Calculated properties

Crystal & Symmetry & Theory & Result \\
\hline
YZrNi2 & Pmn21 & r2SCAN meta-GGA & density 6.79 g/cm³; energy above competing phases 11 meV/atom; cohesive energy 5.18 eV/atom; states at Fermi level 0.86 per eV per atom \\
silver zinc iodide & I-4, No. 82 & r2SCAN meta-GGA & density 5.21 g/cm³; energy above competing phases -1 meV/atom; cohesive energy 2.23 eV/atom \\
KPtGe2As & I4mm & r2SCAN+rVV10 & density 7.30 g/cm³; cohesive energy 4.03 eV/atom; states at Fermi level 0.38 per eV per atom \\
TiAsS & Immm, No. 71 & DFT (PBE) & density 5.06 g/cm³; energy above competing phases 75 meV/atom; cohesive energy 4.73 eV/atom; states at Fermi level 0.16 per eV per atom \\